First-principles data

Ga(NMe2)3 adsorbed on bare Cu(111), 0.67 intact molecules per nm²
functional: rev-vdW-DF2
length of the shortest adsorbate-to-surface Ga-Cu bond: 2.52 Å

aqueous binding of C2O4²⁻ to [Ni(H2O)6]²⁺ yielding [Ni(C2O4)(H2O)4] + 2 H2O, ligand, in any protonation state: oxalate
functional: LC-ωPBE-D3(BJ)/SMD//B3LYP-D4 with no outer waters
remark: the same calculation in ωB97M-V/SMD missed its lab check; the method's mean absolute error on like measurements is 8.8 log units
base-10 logarithm of the binding constant K at 25 °C: 15.8

gas-phase reaction Al(C2H5)Br2 → AlBr2 + C2H5
functional: CCSD(T)//PBE0-D3(BJ)
remark: not checked against measurements
Δ_rH(298 K): 322.2 kJ/mol

aqueous cleavage of the Si-Si bond of SiH(NH2)2-SiH3 (a cluster model of silicon-rich nitride) by HF2⁻, plus 3 explicit H2O, etchant conc. 1 M, proceeding associatively
functional: r2SCAN-D4/SMD//B3LYP-D4
remark: this method missed its lab check
TS4 Gibbs energy ΔG referenced to the separate reactants at 25 °C (transfer of hydrogen): -18.5 kJ/mol
Gibbs energy ΔG of the post-reactive complex relative to the reactants at infinite separation (25 °C): -131.0 kJ/mol

gas-phase electron-impact dissociative ionization e + NiCl(OH) → NiCl⁺ + OH + 2e
functional: B2GP-PLYP-D3(BJ)//ωB97X-D3(BJ)
remark: not checked against measurements
thermodynamic threshold (T = 0 K): 12.94 eV

gas-phase dissociative electron attachment e⁻ + EtOH → CH2OH⁻ + CH3, parent molecule: ethanol
functional: CCSD(T)//ωB97X-D3(BJ)
remark: not checked against measurements
thermodynamic threshold (T = 0 K): 3.87 eV

a-InGaZnO (In:Ga:Zn = 3:1:2), In atom (bonded to 6 O at 2.14 to 2.42 Å), quenched sample no. 4, free of defects
functional: DFT (r2SCAN)
remark: such values missed their lab check, which had only other elements; a learned potential made the glass
quadrupole coupling constant C_Q of ¹¹⁵In: 129 MHz
electric-field-gradient (EFG) asymmetry η: 0.61

β-Si3N4, native N interstitial (N_{i}), total magnetic moment 0 μB for q = -1 and 1 μB for q = -2, metastable configuration at q = -1
functional: HSE06 + one-dimensional multiphonon theory
remark: one charge is never the lowest (negative U); such values missed their lab check badly, and real capture can be far faster
direct MPE electron capture cross section at 300 K (initial charge -1): 4.3e-21 cm²
direct MPE electron capture cross section at 150 K (initial charge -1): 2.6e-22 cm²
direct MPE electron capture cross section at 450 K (initial charge -1): 3.1e-20 cm²
electron capture coefficient C_n at 300 K by direct multiphonon capture, initial charge state -1: 6e-14 cm³/s
local Arrhenius activation energy of the electron-capture cross-section σ_n at about 300 K, trap charge -1 before capture: 0.12 eV

acid hydrolysis of the Si–N bond of Si(NH2)2-NH in the Si(NH2)2NH(SiH2NH) ring (silicon nitride cluster model) with H3O⁺ in aqueous solution, 3 additional explicit water molecules, 1 M etchant, associative mechanism, second alternative to the lowest pathway found
functional: ωB97M-V/SMD//B3LYP-D4
remark: this method missed its lab check; a structure keeps a stray imaginary mode; ωB97M-V's Si-N barriers are far below those from measured etch rates
Gibbs free energy barrier at 25 °C (largest rise from the reactants or any preceding minimum): 14.9 kJ/mol

splitting of RuCl2(CO)2* into co-products RuCl2(CO)* and CO* on the (0001) face of ruthenium
functional: RPBE//rev-vdW-DF2
remark: this method puts whole depositions too far uphill
reaction energy at infinite separation of the adsorbed species: 0.26 eV

thermal ALD of Rh on Rh(111) from Rh(CH2CHCH2)3, then H2O, doses: 10 Pa for 2 s then 100 Pa for 10 s, with 5 s purges
functional: a mean-field microkinetic model on r2SCAN+rVV10//rev-vdW-DF2 (worse than guessing on published processes)
remark: this model missed its lab check; the model has no sink for the precursor's carbon, so any that stays limits growth; the slab's lower magnetic state isn't used; self-limited growth
net GPC (Rh, 400 °C): 1.4 atoms/nm²

Li and Ta co-doped wurtzite GaN (12.5% and 12.5% of cation sites, respectively), cell and ions relaxed to zero stress, one Ga36Li6Ta6N48 SQS cell, single ferroelectric domain
functional: DFT (r2SCAN)
remark: the same calculation in r2SCAN+rVV10 missed its lab check; functionals disagree widely
piezoelectric charge coefficient (d33): -1.2 pm/V
effective d33,f of a film clamped by its substrate, along c: -1.98 pm/V

aqueous reaction H3PO4 + Zn(OH)(OZn(OH)(H2O)2)(H2O)2 → Zn(OH)(OP(O)(OH)2)(H2O)2 + Zn(OH)2(H2O)2, un-ionized molecules at 1 M in pure water, without explicit solvation
functional: ωB97M-V/SMD//B3LYP-D4
remark: checked against only a few measurements
free-energy change ΔG from reactants to products at 25 °C: -21.1 kJ/mol
electronic energy of reaction: -11.7 kJ/mol

clean Si0.75Ge0.25(001)-2×1, band of the rock of SiH3 bonded to Si (mixed with the motion of the slab's own bonds; 2 modes per cell) at the reacting site after the step SiH4(g) → SiH3* + H* (at the two atoms of one dimer (bare Si and bare Si)), 2.4 nm² supercell
functional: r2SCAN+rVV10
remark: the product may have lower forms
intensity-weighted band centre (harmonic): 517 cm⁻¹
harmonic frequency with H replaced by D: 411 cm⁻¹

La-doped monoclinic Hf0.5Zr0.5O2 (P21/c) with La on 6.25% of cation sites and charge-compensating vacancies on 1.56% of O sites, epitaxially strained to the (111) plane of the polar phase at 0% biaxial strain, in its own lowest-energy orientation, single Hf15Zr15La2O63 SQS
functional: DFT (r2SCAN)
remark: not checked against measurements; the monoclinic phase is strongly distorted
energy referenced to the polar Pca21 film: 65.1 meV per formula unit

(101) face of alpha-cristobalite SiO2 carrying 4.9 hydroxyls per square nanometre as single silanols, O atom (in C2F3O2; bonded to C, and to Si of the surface) of the adsorbed product of the step OH* + CF3COOH → O2CCF3* + H2O, areal coverage of 0.61 per square nanometer
functional: PBEsol ΔSCF on r2SCAN+rVV10 geometries
remark: not checked against measurements; the product may have lower forms
O 1s binding energy shift relative to O bonded to C in gas-phase CF3COOH: 0.03 eV